{"formula": "Ba2Sn", "sg": "Pnma", "case": "(101) slab, BaSn termination above Ba", "xc": "r²SCAN", "outward displacement of the outermost Ba atoms relative to the slab centre [Å]": 0.17, "outward displacement of the outermost Sn atoms relative to the slab centre [Å]": -0.35}
{"formula": "BiMg2VO6", "sg": "Pnma", "case": "(100) slab, O termination above O and V", "xc": "r²SCAN", "outward displacement of the outermost O atoms relative to the slab centre [Å]": 0.03}
{"formula": "KTl2MoF6", "sg": "Fm-3m", "case": "(110) surface, ending in 2 F over KTl2MoF2", "xc": "r2SCAN+U", "outward displacement of the outermost F atoms relative to the slab centre [Å]": -0.23}
{"formula": "YCo4B", "sg": "P6/mmm", "case": "(10-11) slab, a half layer of Y termination above Co", "xc": "r²SCAN", "outward displacement of the outermost Y atoms relative to the slab centre [Å]": -0.03}
{"formula": "Zr3Fe2Si3", "sg": "Cmcm", "case": "(021) slab, Zr termination above Si", "xc": "r²SCAN", "outward displacement of the outermost Zr atoms relative to the slab centre [Å]": -0.24}
{"formula": "TbCu4Ag", "sg": "F-43m", "case": "(100) slab, a half layer of Ag termination above 2 Cu", "xc": "r²SCAN", "outward displacement of the outermost Ag atoms relative to the slab centre [Å]": -0.25}
{"formula": "Nd2Ni2In", "sg": "P4/mbm", "case": "(110) slab, a half layer of In termination above Nd", "xc": "r²SCAN", "outward displacement of the outermost In atoms relative to the slab centre [Å]": -0.18}
{"formula": "Na2CuF4", "sg": "P21/c", "case": "(11-1) slab, NaF termination above F, F, NaF and 2 Cu", "xc": "r²SCAN", "outward displacement of the outermost Na atoms relative to the slab centre [Å]": -0.23, "outward displacement of the outermost F atoms relative to the slab centre [Å]": -0.04}